Q: What does CCSD(T)//ωB97X-D3(BJ) give for the gas-phase dissociative ionization e⁻ + Ga(allyl)Me2 → GaMe2 + allyl⁺ + 2 e⁻ (remark: not checked against measurements)?
A: The thermochemical threshold energy at 0 K is 10.74 eV.

Q: What does B2GP-PLYP-D3(BJ)//ωB97X-D3(BJ) give for the gas-phase EI fragmentation MoCl3Br2 + e⁻ → [MoCl2Br2]⁺ + Cl + 2e⁻ (remark: not checked against measurements)?
A: The thermochemical threshold energy at 0 K is 10.37 eV.

Q: What does CCSD(T)//ωB97X-D3(BJ) give for dissociative ionization of gaseous SiCl by electron impact to give Si + Cl⁺ + 2 e⁻ (remark: not checked against measurements)?
A: The thermochemical threshold energy at 0 K is 17.22 eV.

Q: What does ωB97M-V//ωB97X-D3(BJ) give for the gas-phase ion-pair dissociation e⁻ + FeOF → FeF⁺ + O⁻ + e⁻ (remark: not checked against measurements; unsure, as CCSD(T) disagrees; a ground state's spin is unsure)?
A: The thermochemical threshold energy at 0 K is 10.84 eV.

Q: What does PBE0-D3(BJ)//ωB97X-D3(BJ) give for the gas-phase dissociative ionization e⁻ + SiMe3(nBu) → SiMe3⁺ + nBu + 2 e⁻ (remark: not checked against measurements)?
A: The thermochemical threshold energy at 0 K is 9.86 eV.

Q: What does CCSD(T)//ωB97X-D3(BJ) give for Br atom loss on electron ionization of gas-phase GeH2Br (giving the loosely bound complex GeH2⁺ and 2e⁻) (remark: not checked against measurements)?
A: The thermochemical threshold energy at 0 K is 11.27 eV.

Task: estimate the r2SCAN-D4//ωB97X-D3(BJ) result for the gas-phase dissociative ionization e⁻ + PHCl → PH⁺ + Cl + 2 e⁻ (remark: not checked against measurements).
Answer: thermochemical threshold energy at 0 K 13.77 eV

Q: What does ωB97M-V//ωB97X-D3(BJ) give for the gas-phase electron-impact dissociative ionization FeCl(CO) + e⁻ → Cl⁺ + Fe(CO) + 2e⁻ (remark: not checked against measurements; a ground state's spin is unsure)?
A: The thermochemical threshold energy at 0 K is 17.97 eV.

Task: estimate the ωB97M-V//ωB97X-D3(BJ) result for the gas-phase ion-pair formation e⁻ + PhOMe → OPh⁻ + CH3⁺ + e⁻ (parent molecule: anisole) (remark: not checked against measurements).
Answer: thermochemical threshold energy at 0 K 10.27 eV

Task: estimate the r2SCAN-D4//ωB97X-D3(BJ) result for the gas-phase dissociative electron attachment e⁻ + CF3OCH3 → CH3OCF2⁻ (rearranged) + F (parent molecule: methyl trifluoromethyl ether) (remark: not checked against measurements).
Answer: thermochemical threshold energy at 0 K 1.50 eV

Task: estimate the PBE0-D3(BJ)//ωB97X-D3(BJ) result for the gas-phase dissociative electron attachment e⁻ + TeO2(OH)2 → TeO(OH)2 + O⁻ (remark: not checked against measurements).
Answer: thermochemical threshold energy at 0 K 0.67 eV

Task: estimate the B2GP-PLYP-D3(BJ)//ωB97X-D3(BJ) result for the gas-phase ion-pair formation e⁻ + TiCl3(StBu) → TiCl3⁻ + StBu⁺ (rearranged) + e⁻ (remark: not checked against measurements).
Answer: thermochemical threshold energy at 0 K 7.42 eV

Q: What does CCSD(T)//ωB97X-D3(BJ) give for the gas-phase dissociative electron attachment e⁻ + AsHMe2 → AsMe2 + H⁻ (remark: not checked against measurements)?
A: The thermochemical threshold energy at 0 K is 2.34 eV.

Task: estimate the PBE0-D3(BJ)//ωB97X-D3(BJ) result for the gas-phase dissociative electron attachment e⁻ + ScCl2(SMe) → ScCl2 + SMe⁻ (remark: not checked against measurements).
Answer: thermochemical threshold energy at 0 K 2.05 eV

Q: What does CCSD(T)//ωB97X-D3(BJ) give for the gas-phase ion-pair formation e⁻ + TiClBr → TiBr⁺ + Cl⁻ + e⁻ (remark: not checked against measurements)?
A: The thermochemical threshold energy at 0 K is 8.61 eV.

Task: estimate the r2SCAN-D4//ωB97X-D3(BJ) result for the gas-phase ion-pair formation e⁻ + GaMe(OEt) → Ga(OEt)⁺ + CH3⁻ + e⁻ (remark: not checked against measurements).
Answer: thermochemical threshold energy at 0 K 9.83 eV